DFT results

Mg2CuAs2O8 (P-1), neutral F in an interstitial position (F_i), simulation box of 26 atoms by r²SCAN -> maximum change in position of a host atom 0.578 Å
Mg3Au4Sn (Im-3m), Sb-on-Sn substitution (SbSn), sublattice concentration 1/4 by HSE06 -> energy of substitution 0.4 eV
Y8Sb3Te4 (C2/m), As-on-Sb substitution (AsSb) (site 1 of 2), sublattice concentration 1/6 by r²SCAN -> energy of substitution -1.0 eV
FrAt (francium astatide) (Pm-3m), (110) surface, d_slab = 9.9 Å by GGA-PBEsol -> calculated Eg (direct) 2.408 eV
Sc3Rh2PdGa3 (P-62m), (10-10) surface, d_slab = 12.4 Å by r²SCAN -> surface energy σ 1.8 J/m^2
Sn2PtSe6 (C2/m), P-on-Se substitution (PSe) (next to 1 Pt and 2 Sn), sublattice concentration 1/18 by rVV10 -> density of electronic states g(E) within roughly 0.4 eV on either side of the Fermi level 0.252 states/eV per atom
CdP2 (Pna21), Li substituting for Cd, 1 in 8 by HSE06 -> calculated maximum bandgap in the neighbourhood of the Fermi energy 1.923 eV, calculated HOMO-LUMO gap 0.000 eV; vs experimental value: undoped CdP2 (phase not stated): band gap 2.02 eV
Li3NbO4 (lithium orthoniobate) (Pmn2_1) by rev-vdW-DF2 -> calculated Eg (direct) 5.588 eV
BiTeO4 (P1), I substituting for Te (3-fold site), 1 in 8 by r2SCAN+D4 -> energy of substitution 3.9 eV
ordered AlP0.8Sb0.2 (R3m) by GW (G₀W₀@r2SCAN) -> calculated maximum bandgap in the neighbourhood of the Fermi energy 0.744 eV, calculated HOMO-LUMO gap 0.744 eV
CoCu2Al4 (Cm) by EAM (force field) -> polycrystalline shear modulus in the Voigt-Reuss-Hill approximation 33.35 GPa, Hill Young's modulus EH 89.64 GPa, νH 0.344, polycrystalline longitudinal sound velocity 5.416 km/s, transverse sound velocity vt of the polycrystalline aggregate 2.641 km/s, Debye characteristic temperature from elastic data 361.5 K
Ag2Cu5 (I4/mmm), (100) surface, d_slab = 4.1 Å by HSE06 -> density of electronic states g(E) within roughly 0.2 eV on either side of the Fermi level 0.243 states/eV per atom
Cu2MnSiS4 (I-42m), neutral Si vacancy defect (VSi), simulation box of 32 atoms by HSE06 -> calculated maximum bandgap in the neighbourhood of the Fermi energy 1.131 eV, calculated HOMO-LUMO gap 0.055 eV, net μ_spin per cell 16 μB, maximum local spin moment 4.435 μB
Cs2Cd2SnTe4 (C2/m) by HSE06 -> separation of the closest pair of atoms 2.768 Å
Ti2CoPd (P4/mmm), (110) surface, 4.0 Å film by r²SCAN (remark: doubtful) -> work function 4.1 eV
Ru2B3 (P6_3/mmc) by LDA -> density of electronic states g(E) within roughly 0.4 eV on either side of the Fermi level 0.223 states/eV per atom
V6IrAl (Pm-3), neutral Ir vacancy defect (Va_Ir), simulation box of 32 atoms by r²SCAN -> mean radial shift ⟨Δr⟩ of the defect's first neighbours (negative if inward) 0.004 Å, maximum change in position of a host atom 0.027 Å
YMn7O12 (Im-3), Pt-on-Mn substitution (PtMn) (4-fold site), sublattice concentration 1/14 by GGA-PBEsol (remark: not the ground state) -> density of electronic states g(E) within roughly 0.4 eV on either side of the Fermi level 0.422 states/eV per atom, spin polarisation of the electronic states near the Fermi level -14.01 %, net μ_spin per cell 49.47 μB, maximum local spin moment 3.455 μB
Ag3Cu2 (P4mm), (110) surface, d_slab = 4.0 Å by r2SCAN+D3(BJ)+SOC (remark: doubtful: it includes the strain energy of another functional's geometry) -> surface energy σ 1.5 J/m^2
SrCa2Mg3O6 (C2/m) by HSE06 -> Ca–neighbour distance averaged over the 6 closest atoms 2.363 Å, Mg–neighbour distance averaged over the 6 closest atoms 2.240 Å
Pd5In2Ge (Pbam), Si-on-In substitution (SiIn), sublattice concentration 1/8 by GGA-PBEsol -> energy of substitution -0.2 eV
Pd6BBi2 (Fm-3m), (111) surface, d_slab = 9.6 Å by r²SCAN -> surface energy σ 0.8 J/m^2
Hf2Ru (P4/mmm), (110) surface, d_slab = 9.1 Å by PET-OMat-S (machine-learned potential) -> surface energy σ 1.8 J/m^2
B1 cadmium selenide, Ta-on-Cd substitution (TaCd), sublattice concentration 1/27 by r²SCAN -> cell parameter a 5.693 Å, doped-site bond distance d_avg, averaged over the 6 nearest neighbours 2.632 Å, change in average atomic volume 0.394 %
LaAt3, Se substituting for At (2-fold site) in a sheet, 1 in 24 by PET-MAD-S 1.6 (machine-learned potential) -> energy of substitution 1.3 eV
Na2MgSnSe4 (I-4), (100) surface, d_slab = 10.3 Å by HSE06 -> ionization potential (IP) 6.5 eV
InGa2N3 (Pmn2_1), Cd-on-In substitution (CdIn), sublattice concentration 1/4 by LDA (remark: doubtful: it includes the strain energy of another functional's geometry) -> energy of substitution 2.1 eV
BaCu2In (R-3m), neutral Ba vacancy, 32-atom cell by r²SCAN -> maximum change in position of a host atom 0.346 Å
Ge10SiC (Cm), neutral Ge vacancy defect (VGe) (site 2 of 10), simulation box of 36 atoms by MS1 (remark: doubtful: the average over energy may be far from the value at the Fermi level itself, and can even change the other way) -> density of electronic states g(E) within roughly 0.4 eV on either side of the Fermi level 0.151 states/eV per atom
Sr4SnP (P4/mmm), (101) surface, 8.7 Å film by HSE06 -> calculated electronic band gap 0.0 eV
ScGe3 (Cmcm) by LDA -> density of electronic states g(E) within roughly 0.2 eV on either side of the Fermi level 0.349 states/eV per atom
ordered Ba0.75Ca0.25Te (Cmmm), Cl-on-Te substitution (ClTe) (next to 5 Ba and 1 Ca), sublattice concentration 1/16 by GGA-PBEsol -> energy of substitution -0.7 eV